[SevenNet-l3i5 (machine-learned potential)] CCr2NNb2 (space group P4mm, tetragonal): volume = 12 Å³/atom